Q: What does DFT (PBEsol) give for MgPt₂Sn (space group I4/mmm)?
A: The ΔHf is -0.61 eV per atom.